Simulation summary

compound, space group, functional, result
tetragonal Ti₄SnSb, "I4mm, #107", r2SCAN, tin electric field gradient (Vzz) -2.43 ×10²¹ V/m²; Sn-site field-gradient asymmetry parameter 0.23; antimony electric field gradient (Vzz) -1.35 ×10²¹ V/m²; Sb-site field-gradient asymmetry parameter 0.34; magnitude of the Sb quadrupole coupling constant 17.7 MHz; highest Sb NQR frequency 5.19 MHz
rhombohedral GaSb₃(PO₄)₆, "R3, #146", r2SCAN, gallium electric field gradient (Vzz) -0.48 ×10²¹ V/m²; Ga-site field-gradient asymmetry parameter 0.00; magnitude of the Ga quadrupole coupling constant 1.98 MHz; highest Ga NQR frequency 0.990 MHz
trigonal KVSbI₆, "P312, #149", r²SCAN+U+rVV10, iodine electric field gradient (Vzz) -31.8 ×10²¹ V/m²; I-site field-gradient asymmetry parameter 0.98; magnitude of the I quadrupole coupling constant 529 MHz; highest I NQR frequency 140 MHz
rhombohedral Cd₂TeSe, "R3m, #160", r²SCAN+rVV10, tellurium electric field gradient (Vzz) 6.33 ×10²¹ V/m²; Te-site field-gradient asymmetry parameter 0.00; selenium electric field gradient (Vzz) -3.39 ×10²¹ V/m²; Se-site field-gradient asymmetry parameter 0.00
orthorhombic CrWO₄, "Cmmm, #65", r²SCAN+U, chromium electric field gradient (Vzz) -2.92 ×10²¹ V/m²; Cr-site field-gradient asymmetry parameter 0.73; magnitude of the Cr quadrupole coupling constant 10.6 MHz; highest Cr NQR frequency 5.73 MHz; tungsten electric field gradient (Vzz) 8.64 ×10²¹ V/m²; W-site field-gradient asymmetry parameter 0.79
trigonal KLaFe(CN)₆, "P3̄1c, #163", r2SCAN, nitrogen electric field gradient (Vzz) -5.21 ×10²¹ V/m²; N-site field-gradient asymmetry parameter 0.04; magnitude of the N quadrupole coupling constant 2.57 MHz; highest N NQR frequency 1.95 MHz
tetragonal PrRu₂P₂, "I4/mmm, #139", r2SCAN, ruthenium electric field gradient (Vzz) 2.98 ×10²¹ V/m²; Ru-site field-gradient asymmetry parameter 0.00; magnitude of the Ru quadrupole coupling constant 33.2 MHz; highest Ru NQR frequency 9.96 MHz; phosphorus electric field gradient (Vzz) 1.51 ×10²¹ V/m²; P-site field-gradient asymmetry parameter 0.00
Sc2MgHf2, P-3m1, r2SCAN, scandium electric field gradient (Vzz) -0.03 ×10²¹ V/m²; magnesium electric field gradient (Vzz) -1.66 ×10²¹ V/m²; Mg-site field-gradient asymmetry parameter 0.00; magnitude of the Mg quadrupole coupling constant 7.97 MHz; highest Mg NQR frequency 2.39 MHz; hafnium electric field gradient (Vzz) 18.1 ×10²¹ V/m²
Gd3ZrO, Pm-3m, r2SCAN, gadolinium electric field gradient (Vzz) -11.7 ×10²¹ V/m²; Gd-site field-gradient asymmetry parameter 0.00; magnitude of the Gd quadrupole coupling constant 360 MHz; highest Gd NQR frequency 180 MHz; zirconium electric field gradient (Vzz) 0.34 ×10²¹ V/m²; Zr-site field-gradient asymmetry parameter 0.00
Sc2MnC3, Pbam, r2SCAN, manganese electric field gradient (Vzz) -3.35 ×10²¹ V/m²; Mn-site field-gradient asymmetry parameter 0.54; magnitude of the Mn quadrupole coupling constant 26.7 MHz; highest Mn NQR frequency 7.63 MHz
tetragonal BaAtF, "P4/nmm, #129", r²SCAN+rVV10, fluorine electric field gradient (Vzz) -1.04 ×10²¹ V/m²; F-site field-gradient asymmetry parameter 0.00
tetragonal YPt₂Cu₂, "I4/mmm, #139", r2SCAN, yttrium electric field gradient (Vzz) 8.77 ×10²¹ V/m²; Y-site field-gradient asymmetry parameter 0.00; copper electric field gradient (Vzz) -0.20 ×10²¹ V/m²; Cu-site field-gradient asymmetry parameter 0.00; magnitude of the Cu quadrupole coupling constant 1.06 MHz; highest Cu NQR frequency 0.532 MHz
tetragonal Ti₅FeIr₄, "P4/mmm, #123", r2SCAN, iron electric field gradient (Vzz) 3.34 ×10²¹ V/m²; Fe-site field-gradient asymmetry parameter 0.00
orthorhombic Mg₂RhAg₂, "Cmmm, #65", r2SCAN, silver electric field gradient (Vzz) -5.28 ×10²¹ V/m²; Ag-site field-gradient asymmetry parameter 0.93
trigonal LaIrBr, "P3̄m1, #164", r²SCAN+rVV10, lanthanum electric field gradient (Vzz) -5.10 ×10²¹ V/m²; La-site field-gradient asymmetry parameter 0.00; magnitude of the La quadrupole coupling constant 25.4 MHz; highest La NQR frequency 5.44 MHz; bromine electric field gradient (Vzz) -1.70 ×10²¹ V/m²; Br-site field-gradient asymmetry parameter 0.00
Ba3LaNb3O12, R3m, r2SCAN, lanthanum electric field gradient (Vzz) -4.78 ×10²¹ V/m²; La-site field-gradient asymmetry parameter 0.00; magnitude of the La quadrupole coupling constant 23.8 MHz; highest La NQR frequency 5.10 MHz
tetragonal SrLa₂GeN, "P4/mmm, #123", r²SCAN+rVV10, nitrogen electric field gradient (Vzz) 1.89 ×10²¹ V/m²; N-site field-gradient asymmetry parameter 0.00; magnitude of the N quadrupole coupling constant 0.934 MHz; highest N NQR frequency 0.701 MHz
monoclinic K₃Sc₂NpTe₆, "C2/m, #12", r²SCAN+rVV10, scandium electric field gradient (Vzz) -0.167 ×10²¹ V/m²; Sc-site field-gradient asymmetry parameter 0.75; magnitude of the Sc quadrupole coupling constant 0.886 MHz; highest Sc NQR frequency 0.179 MHz
hexagonal CaYGa, "P6₃/mmc, #194", r2SCAN, calcium electric field gradient (Vzz) -0.12 ×10²¹ V/m²; Ca-site field-gradient asymmetry parameter 0.00; magnitude of the Ca quadrupole coupling constant 0.115 MHz; highest Ca NQR frequency 0.025 MHz; yttrium electric field gradient (Vzz) 0.23 ×10²¹ V/m²; Y-site field-gradient asymmetry parameter 0.00
CaPtF6, C2/m, r2SCAN, calcium electric field gradient (Vzz) 0.51 ×10²¹ V/m²; Ca-site field-gradient asymmetry parameter 0.30; magnitude of the Ca quadrupole coupling constant 0.503 MHz; highest Ca NQR frequency 0.107 MHz
orthorhombic P₄ON₆, "Pnnm, #58", r2SCAN, oxygen electric field gradient (Vzz) 16.1 ×10²¹ V/m²; O-site field-gradient asymmetry parameter 0.11; magnitude of the O quadrupole coupling constant 9.97 MHz; highest O NQR frequency 2.98 MHz
monoclinic Cs₂HfI₄Br₂, "C2/m, #12", r²SCAN+rVV10, bromine electric field gradient (Vzz) 14.4 ×10²¹ V/m²; Br-site field-gradient asymmetry parameter 0.33; magnitude of the Br quadrupole coupling constant 107 MHz; highest Br NQR frequency 54.7 MHz
monoclinic Sr₃UO₂(TeO₃)₄, "C2/c, #15", r2SCAN, uranium electric field gradient (Vzz) 79.4 ×10²¹ V/m²; U-site field-gradient asymmetry parameter 0.07
C14H24Br3CoN4, P-1, r²SCAN+rVV10, cobalt electric field gradient (Vzz) 6.20 ×10²¹ V/m²; Co-site field-gradient asymmetry parameter 0.81; magnitude of the Co quadrupole coupling constant 63.0 MHz; highest Co NQR frequency 12.5 MHz